Computed values

| Compound | Space group | Method | Remark | ΔHf [eV/atom] |
|---|---|---|---|---|
| ScZr₃N₄ | No. 65 | r²SCAN | - | -2.03 |
| CaCu₄Tl | No. 216 | r²SCAN | - | -0.09 |
| Ba₂Tl₂O₅ | No. 46 | GGA-PBEsol | - | -1.65 |
| Ba2Au3Ga | Pmm2 | PET-OMAD-S (machine-learned potential) | - | -0.63 |
| RbAuS | No. 63 | r2SCAN+D4 | doubtful: it includes the strain energy of another functional's geometry | -0.89 |
| calcite lutetium borate | No. 167 | MS1 | - | -3.18 |
| NbVInC | P-3m1 | GGA-PBEsol | - | -0.46 |
| CuHg₂AlTe₄ | No. 121 | r2SCAN+SOC | - | -0.32 |
| TiZrSeTe₃ | No. 156 | r2SCAN+rVV10 | - | -0.95 |
| HfTi₃N₄ | No. 139 | GGA-PBEsol | - | -1.88 |
| Ga4B3Sb7 | R3m | MS1 | doubtful: it includes the strain energy of another functional's geometry | 0.24 |
| HfAuAl | No. 194 | GGA-PBEsol | - | -0.57 |